AgBC4N4 [P-43m] by DFT-HSE06 => computed smallest direct gap 6.166 eV
10H-ZnS [P63mc] by GW (G0W0 from r2SCAN) (remark: doubtful: the k-mesh, or the interpolation on it, may be too coarse) => computed smallest direct gap 3.543 eV; vs measured: ZnS (cubic, F-43m): band gap = 3.68 eV (298 K)